DFT results

With DFT (PBEsol), we obtain for tetragonal Mg4RhAu [P4/mmm] an elastic constant C33 of 67.58 GPa, an elastic constant C44 of 64.51 GPa, a Drude plasma energy (mean over directions) of 5.418 eV, a Drude plasma energy (in the basal plane) of 5.525 eV, a Drude plasma energy (along c) of 5.196 eV and a resistivity times mean free path, ρλ (mean over directions) of 15.54 10⁻¹⁶ Ω m². Calculations on tetragonal Sb4GaNAs4 [I-4] with DFT (PBEsol) yield an elastic constant C33 of 93.69 GPa, an elastic constant C44 of 8.78 GPa, a Poisson's ratio (Hill average) of 0.378, a longitudinal speed of sound in a polycrystal of 3.246 km/s, a transverse speed of sound in a polycrystal of 1.438 km/s and an elastic Debye temperature of 168.8 K. With DFT (PBEsol), we obtain for tetragonal VHfCN [P4/nmm] an elastic constant C33 of 415.6 GPa, an elastic constant C44 of 135.3 GPa, a Poisson's ratio (Hill average) of 0.239, a longitudinal speed of sound in a polycrystal of 6.982 km/s, a transverse speed of sound in a polycrystal of 4.089 km/s and an elastic Debye temperature of 618.9 K. With DFT (PBEsol), we obtain for KAg2Cu3P2 [R-3m] an elastic constant C33 of 19.16 GPa, an elastic constant C44 of 25.38 GPa, a Poisson's ratio (Hill average) of 0.230, a longitudinal speed of sound in a polycrystal of 3.272 km/s, a transverse speed of sound in a polycrystal of 1.939 km/s and an elastic Debye temperature of 243.1 K. With HSE06 hybrid DFT, we obtain for tetragonal Rh3ZnGa2 [P4/mmm] an elastic constant C33 of 316.1 GPa, an elastic constant C44 of 102.4 GPa, a Poisson's ratio (Hill average) of 0.295, a longitudinal speed of sound in a polycrystal of 5.613 km/s, a transverse speed of sound in a polycrystal of 3.026 km/s and an elastic Debye temperature of 423.4 K. With DFT (PBEsol), we obtain for tetragonal Y2LaInO [P4/mmm] an elastic constant C33 of 156.4 GPa, an elastic constant C44 of 37.08 GPa, a Drude plasma energy (mean over directions) of 3.892 eV, a Drude plasma energy (in the basal plane) of 3.848 eV, a Drude plasma energy (along c) of 3.979 eV and a resistivity times mean free path, ρλ (mean over directions) of 15.91 10⁻¹⁶ Ω m². With DFT (PBEsol), we obtain for tetragonal LuCuOTe [P4/nmm] an elastic constant C33 of 118.4 GPa, an elastic constant C44 of 26.64 GPa, a Poisson's ratio (Hill average) of 0.312, a longitudinal speed of sound in a polycrystal of 3.884 km/s, a transverse speed of sound in a polycrystal of 2.029 km/s and an elastic Debye temperature of 260.7 K. With HSE06 hybrid DFT, we obtain for Mn2N [P63/mmc] an elastic constant C33 of 743.5 GPa, an elastic constant C44 of 201.9 GPa, a Poisson's ratio (Hill average) of 0.222, a longitudinal speed of sound in a polycrystal of 8.662 km/s, a transverse speed of sound in a polycrystal of 5.176 km/s and an elastic Debye temperature of 836.5 K. Calculations on Bi2N [R-3m] with r2SCAN+D3(BJ) yield an elastic constant C33 of 79.41 GPa, an elastic constant C44 of 9.78 GPa, a Poisson's ratio (Hill average) of 0.366, a longitudinal speed of sound in a polycrystal of 2.865 km/s, a transverse speed of sound in a polycrystal of 1.316 km/s and an elastic Debye temperature of 159.0 K. With DFT (PBEsol), we obtain for tetragonal Y2TiNbGe2 [P-4m2] an elastic constant C33 of 176.2 GPa, an elastic constant C44 of 60.54 GPa, a largest spin moment on one atom of 0.132 μB, a Drude plasma energy (mean over directions) of 2.744 eV, a Drude plasma energy (in the basal plane) of 3.069 eV and a Drude plasma energy (along c) of 1.938 eV. Calculations on Sr2PdLiN [P4/mmm] with DFT (PBEsol) yield an elastic constant C33 of 88.57 GPa, an elastic constant C44 of 21.42 GPa, a Poisson's ratio (Hill average) of 0.247, a longitudinal speed of sound in a polycrystal of 4.376 km/s, a transverse speed of sound in a polycrystal of 2.538 km/s and an elastic Debye temperature of 304.7 K. Calculations on trigonal CaYCu2Ge2 [P-3m1] with r2SCAN meta-GGA (remark: doubtful: it relaxed to a cell whose proportions differ from the given one's by over 8%) yield an elastic constant C33 of 72.73 GPa, an elastic constant C44 of 45.42 GPa, a Poisson's ratio (Hill average) of 0.276, a longitudinal speed of sound in a polycrystal of 4.789 km/s, a transverse speed of sound in a polycrystal of 2.664 km/s and an elastic Debye temperature of 325.6 K. Calculations on tetragonal Ta3AuZn2 [P4/mmm] with HSE06 hybrid DFT yield an elastic constant C33 of 241.2 GPa, an elastic constant C44 of 130.3 GPa, a Poisson's ratio (Hill average) of 0.297, a longitudinal speed of sound in a polycrystal of 4.384 km/s, a transverse speed of sound in a polycrystal of 2.355 km/s and an elastic Debye temperature of 308.2 K. With r2SCAN+rVV10, we obtain for trigonal Ti3S3Se2Te [P3m1] an elastic constant C33 of 40.24 GPa, an elastic constant C44 of 12.13 GPa and a Poisson's ratio (Hill average) of 0.229. Calculations on ZrCu2Sn2 [I4/mmm] with HSE06 hybrid DFT yield an elastic constant C33 of 134.3 GPa, an elastic constant C44 of 12.44 GPa and a Poisson's ratio (Hill average) of 0.447. With DFT (PBEsol), we obtain for tetragonal Cd2ZnS2Te [I-4m2] an elastic constant C33 of 70.41 GPa, an elastic constant C44 of 19.20 GPa, a Poisson's ratio (Hill average) of 0.365, a longitudinal speed of sound in a polycrystal of 3.928 km/s, a transverse speed of sound in a polycrystal of 1.811 km/s and an elastic Debye temperature of 206.2 K.